DFT results

With HSE06+D3, we obtain for CO2 [Pnma] (at 2 GPa) a calculated lowest direct bandgap of 8.623 eV.